formula, symmetry, case, functional, remark, result
4H-SiC, -, "vanadium at the carbon position, 4H polytype, quasi-cubic (k) C site, charge +3, V relaxed off the site, like an interstitial beside a vacancy, no free-carrier scattering, 1e20 defects/cm³, averaged over directions", r2SCAN + T-matrix and Boltzmann transport, this method missed its lab check on dopants that give free carriers, lattice thermal conductivity at 300 K with defect scattering from the mass difference only 252 W/mK
ZnInGaO4, R3m, "interstitial H, ordered model, charge +1, no free-carrier scattering, 1e20 defects/cm³, averaged over directions", HSE06 (partly with r2SCAN force constants) + T-matrix and Boltzmann transport, "the same calculation in r2SCAN missed its lab check on dopants that give free carriers; the defect's scattering is probably a little low; the real, disordered material conducts heat much less well; rough, as an atom is too loosely held to be harmonic", LTC at 300 K with a 20 nm boundary MFP 4.98 W/mK; LTC at 300 K with a 100 nm boundary MFP 8.10 W/mK; LTC at 300 K with a 1000 nm boundary MFP 13.1 W/mK